Compound, Case, Theory, Remark, Thermochemical threshold at 0 K [eV]
reaction SbOBr3(g) + e⁻ → SbBr3⁺(g) + O⁻(g) + e⁻, -, B2GP-PLYP-D3(BJ)//ωB97X-D3(BJ), not checked against measurements, 10.67
gas-phase dissociative electron attachment e⁻ + pyrimidine → C4H3N2 (SMILES [c]1cncnc1) + H⁻, -, ωB97M-V//ωB97X-D3(BJ), not checked against measurements, 4.17
gas-phase ion-pair formation e⁻ + HNiPr2 → NHiPr⁺ (rearranged) + iPr⁻ + e⁻, parent molecule: diisopropylamine, PBE0-D3(BJ)//ωB97X-D3(BJ), not checked against measurements, 8.48
reaction MnBr(CO)5(g) + e⁻ → Mn(CO)5⁺(g) + Br⁻(g) + e⁻, -, ωB97M-V//ωB97X-D3(BJ), not checked against measurements, 6.72
dissociative electron attachment to gas-phase GeH2I2 yielding H⁻ and GeHI2, -, r²SCAN-D4//ωB97X-D3(BJ), not checked against measurements, 2.38
gas-phase dissociative electron attachment e⁻ + MoO2(OEt) → MoO2 + OEt⁻, -, B2GP-PLYP-D3(BJ)//ωB97X-D3(BJ), not checked against measurements, 2.97
"dissociative (e,2e) reaction of gas-phase CuCl(PF3) leading to neutral Cu(PF3) and the Cl⁺ ion", -, ωB97M-V//ωB97X-D3(BJ), not checked against measurements, 17.98
dissociative electron attachment to gas-phase SnH2Br yielding H⁻ and SnHBr, -, r²SCAN-D4//ωB97X-D3(BJ), not checked against measurements, 1.01
the gas-phase ion-pair formation e⁻ + AlMe3(py) → AlMe3⁻ + pyridine⁺ + e⁻, py: pyridine, PBE0-D3(BJ)//ωB97X-D3(BJ), not checked against measurements, 10.04
gas-phase dissociative electron attachment e⁻ + SiH(OEt) → SiH + OEt⁻, -, r²SCAN-D4//ωB97X-D3(BJ), not checked against measurements, 2.89
gas-phase ion-pair formation e⁻ + (CH2SiH3)2 → CH2SiH3⁺ (rearranged) + CH2SiH3⁻ + e⁻, "parent molecule: 1,4-disilabutane", PBE0-D3(BJ)//ωB97X-D3(BJ), not checked against measurements, 9.53
gas-phase DEA pathway of Ni(CO)(PH3) with Ni(CO)⁻ as the ionic fragment and PH3 as the neutral fragment, -, ωB97M-V//ωB97X-D3(BJ), not checked against measurements, 1.04
the gas-phase dissociative ionization e⁻ + AlF3(CO) → AlF3⁺ + CO + 2 e⁻, -, CCSD(T)//ωB97X-D3(BJ), not checked against measurements, 15.15
gas-phase electron-impact dissociative ionization Pd(allyl) + e⁻ → allyl⁺ + Pd + 2e⁻, -, PBE0-D3(BJ)//ωB97X-D3(BJ), not checked against measurements, 9.87
NH2⁻ formation from TiCl(NH2)3 by gas-phase DEA with loss of neutral TiCl(NH2)2, -, ωB97M-V//ωB97X-D3(BJ), not checked against measurements, 2.75
"dissociative (e,2e) reaction of gas-phase WF3(NH2) leading to neutral WF2(NH2) and the F⁺ ion", -, ωB97M-V//ωB97X-D3(BJ), not checked against measurements; a ground state's spin is unsure, 22.62
gas-phase dissociative ionization e⁻ + SnMe3(SMe) → SnMe2(SMe)⁺ + CH3 + 2 e⁻, -, ωB97M-V//ωB97X-D3(BJ), not checked against measurements, 9.22
the gas-phase ion-pair formation e⁻ + Zr(CF3)(OMe)3 → Zr(OMe)3⁺ + CF3⁻ + e⁻, -, PBE0-D3(BJ)//ωB97X-D3(BJ), not checked against measurements, 7.46
reaction POCl3(g) + e⁻ → POCl2⁺(g) + Cl⁻(g) + e⁻, -, PBE0-D3(BJ)//ωB97X-D3(BJ), not checked against measurements, 9.08
the gas-phase dissociative ionization e⁻ + SiCpCl2 → SiCl2⁺ + Cp + 2 e⁻, -, ωB97M-V//ωB97X-D3(BJ), not checked against measurements, 10.73
gas-phase dissociative ionization e⁻ + SnH2Me → SnH2 + CH3⁺ + 2 e⁻, -, r²SCAN-D4//ωB97X-D3(BJ), not checked against measurements, 11.85
"dissociative (e,2e) reaction of gas-phase BiH2 leading to neutral BiH and the H⁺ ion", -, ωB97M-V//ωB97X-D3(BJ), not checked against measurements, 15.62
ion-pair dissociation of gaseous BN into N⁺ and B⁻ by electron impact, parent molecule: boron mononitride, PBE0-D3(BJ)//ωB97X-D3(BJ), not checked against measurements, 18.95
the gas-phase dissociative ionization e⁻ + RhBr(CO)2 → Rh(CO)2 + Br⁺ + 2 e⁻, -, r²SCAN-D4//ωB97X-D3(BJ), not checked against measurements, 15.15
gas-phase electron-impact dissociative ionization e + TiF2Cl2 → TiFCl2⁺ + F + 2e, -, PBE0-D3(BJ)//ωB97X-D3(BJ), not checked against measurements, 14.50
electron ionization of gaseous LuF with loss of a neutral fluorine atom to leave Lu⁺ + 2e⁻, -, PBE0-D3(BJ)//ωB97X-D3(BJ), not checked against measurements, 12.70
gas-phase dissociative ionization e⁻ + InMe2Et → InMe2⁺ + C2H5 + 2 e⁻, -, PBE0-D3(BJ)//ωB97X-D3(BJ), not checked against measurements, 8.15
"dissociative (e,2e) reaction of gas-phase IrClBr3 leading to neutral IrClBr2 and the Br⁺ ion", -, B2GP-PLYP-D3(BJ)//ωB97X-D3(BJ), not checked against measurements; a ground state's spin is unsure, 13.63
dissociative electron attachment to gas-phase CoF2Cl yielding Cl⁻ and CoF2, -, PBE0-D3(BJ)//ωB97X-D3(BJ), not checked against measurements, -1.45
gas-phase dissociative electron attachment e⁻ + GaMe2Et → GaMe2⁻ + C2H5, -, B2GP-PLYP-D3(BJ)//ωB97X-D3(BJ), not checked against measurements, 2.04
dissociative electron attachment to gas-phase Re(O)H yielding H⁻ and ReO, -, PBE0-D3(BJ)//ωB97X-D3(BJ), not checked against measurements; a ground state's spin is unsure; lacks the spin-orbit correction, 2.51
gas-phase dissociative ionization e⁻ + Ru(EtCp)Me → Ru(EtCp)⁺ + CH3 + 2 e⁻, -, r²SCAN-D4//ωB97X-D3(BJ), not checked against measurements, 8.46